Calculated properties

r²SCAN+U+rVV10 gives Cl7CsTi2 (space group P21/m, monoclinic) (at 300 kelvin) a cubic anharmonic force as a percentage of the harmonic force at classical thermal displacements of 21, a four-phonon scattering as a percentage of all scattering of heat-carrying phonons of 14 and a wave-like tunneling share of κ_L in percent of 19. r²SCAN gives BaGa2S6Si (space group P1, triclinic) (remark: signs depend on the cell's orientation) an electrooptic constant r33 of -2.91 pm/V, an electrooptic constant r11 of -2.71 pm/V, an electrooptic constant r43 of 2.13 pm/V, an electrooptic constant r21 of 2.08 pm/V, an electrooptic constant r32 of 2.01 pm/V and an electrooptic constant r62 of 1.98 pm/V. r²SCAN gives AsBeNa (space group P63/mmc, hexagonal) a Na phonon band center of 150 cm^-1, a Be phonon band center of 480 cm^-1 and an As phonon band center of 157 cm^-1. r²SCAN gives orthorhombic distrontium germanide (space group Pnma, orthorhombic) (at 300 kelvin) a frequency at which the normalised accumulated lattice thermal conductivity reaches 50% of 39 cm^-1 and a frequency at which the normalised accumulated lattice thermal conductivity reaches 90% of 114 cm^-1. HSE06 + SOC gives positive charge carriers (holes) in Ba2CaO6Te (space group Fm-3m, cubic) a maximum power factor per unit relaxation time (PF/τ) at room temperature of 33 ×10¹⁰ W/(m K² s), a maximum power factor per unit relaxation time (PF/τ) at 600 K of 55 ×10¹⁰ W/(m K² s) and a maximum power factor per unit relaxation time (PF/τ) at 900 K of 63 ×10¹⁰ W/(m K² s). r²SCAN predicts that AsRuTa (space group F-43m, cubic) has an average volume per atom of 17.4 Å³ per atom. r²SCAN + SOC gives AuO3Se (space group P-1, triclinic) (remark: The undoped crystal's own electrons and holes change the coefficient by 10 μV/K or more up to 10¹⁸ per cm³ at 900 K, and the second set's often at heavier doping and lower temperature too. Those values hang on the gap, and on giving electrons and holes the same relaxation time. r2SCAN usually makes a gap too narrow. HSE06 gives these bands a gap of 2.17 eV) an intrinsic S(600 K) along the σ_max axis of -219 uV/K, an intrinsic S(900 K) along the σ_max axis of -124 uV/K, an intrinsic Seebeck coefficient along the second most conductive axis at 600 K of -3 uV/K, an intrinsic Seebeck coefficient along the second most conductive axis at 900 K of -3 uV/K, an intrinsic thermopower along the third most conductive direction at 600 K of 61 uV/K and an intrinsic thermopower along the third most conductive direction at 900 K of 50 uV/K. r²SCAN+rVV10 predicts that Sb2Se4V (space group C2/m, monoclinic) (at 600 kelvin) has a lattice thermal conductivity (k_L) of 1.0 W/m-K, a lattice thermal conductivity without isotope scattering of 1.0 W/m-K, a κ_L at 100 nm grain size of 0.92 W/m-K, a phonon thermal diffusivity D_ph of 0.66 mm²/s, an isochoric heat capacity Cv of 1.57 MJ/(m³ K) and a specific-heat-weighted anharmonic phonon linewidth in percent of frequency of 4.5. HSE06 predicts that AgO7P2Sc (space group C2, monoclinic) has an ε_inf of 3.06, a n of 1.75, a birefringence magnitude of 0.025, an electronic zero-frequency reflectivity R(0) of 0.074 and an optical polarizability of 12.9 Å³ per formula unit. r²SCAN predicts that CuMgO4Rh (space group Imma, orthorhombic) has a square root of the a-axis mean-square displacement of Cu at 298 K of 0.062 angstrom, a r.m.s. amplitude of vibration of copper parallel to the b axis at 298 K of 0.066 angstrom, an rms vibrational amplitude of copper in the c direction at 298 K of 0.065 angstrom, a square root of the a-axis mean-square displacement of Mg at 298 K of 0.073 angstrom, a r.m.s. amplitude of vibration of magnesium parallel to the b axis at 298 K of 0.075 angstrom and an rms vibrational amplitude of magnesium in the c direction at 298 K of 0.075 angstrom. r²SCAN predicts that Ca3In2O12Si3 (space group Ia-3d, cubic) has a Ca phonon band center of 221 cm^-1, an In phonon band center of 184 cm^-1, a Si phonon band center of 573 cm^-1 and an O phonon band center of 485 cm^-1. r²SCAN gives B6Ti5 (space group Cmmm, orthorhombic) a mean linear expansion coefficient α at 1000 K of 8.3 ppm/K and a mean linear expansion coefficient α at 1300 K of 8.5 ppm/K. r²SCAN predicts that CoTa2 (space group I4/mcm, tetragonal) (at 300 kelvin) has a frequency at which the normalised accumulated lattice thermal conductivity reaches 50% of 76 cm^-1 and a frequency at which the normalised accumulated lattice thermal conductivity reaches 90% of 244 cm^-1. r²SCAN + SOC gives PdPS (space group Pbcn) (remark: The undoped crystal's own electrons and holes change the coefficient by 10 μV/K or more up to 10¹⁹ per cm³ at 900 K, and the second set's often at heavier doping and lower temperature too. Those values, of which some even have their sign reversed, hang on the gap, and on giving electrons and holes the same relaxation time. r2SCAN usually makes a gap too narrow. HSE06 gives these bands a gap of 1.80 eV) an intrinsic a-axis thermopower at 600 K of 794 uV/K, an intrinsic a-axis thermopower at 900 K of 578 uV/K, an intrinsic Seebeck coefficient along the b axis at 600 K of -682 uV/K, an intrinsic Seebeck coefficient along the b axis at 900 K of -480 uV/K, a thermopower S (undoped, c direction, 600 K) of -755 uV/K and a thermopower S (undoped, c direction, 900 K) of -509 uV/K. r²SCAN+U predicts that BaNiO6Te (space group P312, trigonal) has a C11 of 213 GPa, a C12 of 89.1 GPa, a C13 of 59.5 GPa, a C33 of 141 GPa, a C44 of 38.4 GPa and a C15 of -17.4 GPa. r²SCAN gives CaCo2P2 (space group I4/mmm, tetragonal) an rms vibrational amplitude of calcium in the c direction at 298 K of 0.074 angstrom, an rms displacement of Ca perpendicular to c at 298 K of 0.075 angstrom, an rms vibrational amplitude of cobalt in the c direction at 298 K of 0.074 angstrom, an rms displacement of Co perpendicular to c at 298 K of 0.063 angstrom, an rms vibrational amplitude of phosphorus in the c direction at 298 K of 0.081 angstrom and an rms displacement of P perpendicular to c at 298 K of 0.063 angstrom. r²SCAN gives N2S3Sm4 (space group C2/m, monoclinic) a square root of the a-axis mean-square displacement of S at 298 K of 0.085 angstrom, a r.m.s. amplitude of vibration of sulfur parallel to the b axis at 298 K of 0.077 angstrom and an rms vibrational amplitude of sulfur in the c direction at 298 K of 0.086 angstrom. r²SCAN predicts that Ca2LaO6Ta (space group Pc, monoclinic) (at 300 kelvin) has a frequency at which the normalised accumulated lattice thermal conductivity reaches 50% of 48 cm^-1 and a frequency at which the normalised accumulated lattice thermal conductivity reaches 90% of 241 cm^-1. r²SCAN+rVV10 gives TlNdS2 (space group R-3m) (at 300 K) a lattice thermal conductivity (k_L) of 2.0 W/m-K, a lattice thermal conductivity without isotope scattering of 2.0 W/m-K, a κ_L at 100 nm grain size of 1.5 W/m-K, a phonon thermal diffusivity D_ph of 1.4 mm²/s, an isochoric heat capacity Cv of 1.43 MJ/(m³ K) and a specific-heat-weighted anharmonic phonon linewidth in percent of frequency of 3.9. r²SCAN + SOC predicts that CsMo3Se3 (space group P63/m, hexagonal) (remark: The undoped crystal's own electrons and holes change the coefficient by 10 μV/K or more up to 10²⁰ per cm³ at 300 K, up to 10²⁰ at 600 K and up to 10²⁰ at 900 K, and the second set's often at heavier doping and lower temperature too. Those values, of which some even have their sign reversed, hang on the gap, and on giving electrons and holes the same relaxation time. r2SCAN usually makes a gap too narrow. HSE06 gives these bands a gap of 0.02 eV) has an intrinsic a-axis thermopower at room temperature of 8 uV/K, an intrinsic a-axis thermopower at 600 K of -240 uV/K, an intrinsic a-axis thermopower at 900 K of -270 uV/K, a thermopower S (undoped, c direction, 300 K) of -1 uV/K, a thermopower S (undoped, c direction, 600 K) of -2 uV/K and a thermopower S (undoped, c direction, 900 K) of -7 uV/K. r²SCAN+rVV10 predicts that AlCuHg2Se4 (space group I-4, tetragonal) has an rms vibrational amplitude of copper along a single axis at T = 0 K of 0.055 angstrom, an rms vibrational amplitude of mercury along a single axis at T = 0 K of 0.047 angstrom, an rms vibrational amplitude of aluminum along a single axis at T = 0 K of 0.053 angstrom and an rms vibrational amplitude of selenium along a single axis at T = 0 K of 0.044 angstrom. r²SCAN+rVV10 predicts that Ge5SeTe4 (space group C2/m, monoclinic) has a computed electronic band gap of 0.13 eV. r²SCAN + SOC predicts that n-type carriers in CsCl-type ZnZr (remark: The undoped crystal's own electrons and holes change the coefficient by 10 μV/K or more up to 10²⁰ per cm³ at 300 K, up to 10²¹ at 600 K and up to 10²¹ at 900 K, and the second set's often at heavier doping and lower temperature too. Those values, of which some even have their sign reversed, hang on the overlap, and on giving electrons and holes the same relaxation time. HSE06 gives these bands no gap) has a thermopower at 900 K for a doping level of 1e+18 cm⁻³ of 5 uV/K, a thermopower at 900 K for a doping level of 1e+19 cm⁻³ of 4 uV/K, a thermopower at 900 K for a doping level of 1e+20 cm⁻³ of 0 uV/K and a thermopower at 900 K for a doping level of 1e+21 cm⁻³ of -43 uV/K. r²SCAN+rVV10 gives silver aluminum selenide (AgAlSe2) (space group P-4m2, tetragonal) a heat capacity per unit mass at constant volume and 298 K of 0.316 J/g·K.